Simulation summary

At the r2SCAN+D3 level, triclinic iodic anhydride (I2O5) (P-1, no. 2) shows a cell volume per atom of 16.0 Å3/atom.
According to r2SCAN+U, with Eu²⁺ and U = 5 eV, rhombohedral Eu2LiNaF6 (R-3, no. 148) has an energy gap Eg including the 4f states at the r2SCAN+U level of 3.52 eV.
According to PBE, tetragonal IrOsTa2 (I4/mmm, no. 139) has a formation energy from the elements of -0.39 eV atom⁻¹.
At the HSEsol level, tetragonal SnZnTl2Se4 (I-4, no. 82) shows a formation energy from the elements of -0.49 eV atom⁻¹.
At the r2SCAN level, tetragonal Fe2Sr2O5 (P4/mmm, no. 123) shows a formation energy from the elements of -2.37 eV atom⁻¹. In the lab, Fe2Sr2O5 (Ima2) shows a formation enthalpy of -509.6 kcal/mol (298 K).
At the r2SCAN level, orthorhombic BaCsF3 (Cmcm, no. 63) shows a cell volume per atom of 24.2 Å3/atom.
At the r2SCAN+D4 level, PSF3 (P21/c) shows a lattice energy (E_latt) of 36.1 kJ mol⁻¹.
At the r2SCAN+rVV10 level, triclinic Cs2C7N10 (P1, no. 1) shows a cell volume per atom of 14.6 Å3/atom.
At the r2SCAN level, cubic HgCuMgSc (F-43m, no. 216) shows a cell volume per atom of 18.2 Å3/atom.
At the r2SCAN level, cubic NiV3 (Pm-3n, no. 223) (non-spin-polarized) shows a bulk elastic modulus of 216 GPa.
According to r2SCAN+rVV10, Al3BO6 (Pnma) has a G-modulus of 152 GPa and a Young's modulus of 375 GPa.
According to r2SCAN+rVV10, CaH2 (Fm-3m) has a magnetic moment per atom of 0.00 Bohr magnetons per atom.
According to r2SCAN+rVV10, tetragonal InHgTlTe4 (I-4, no. 82) has a formation energy from the elements of -0.26 eV atom⁻¹.
At the HSE06 level, CsPbF3 (R3c) shows a theoretical min. direct gap of 4.82 eV.
According to r2SCAN, Gd3Pd2P4 (R-3m) has a cell volume per atom of 20.4 Å3/atom.
According to r2SCAN, tetragonal Cd2SiS4 (P-42m, no. 111) has a cell volume per atom of 24.0 Å3/atom.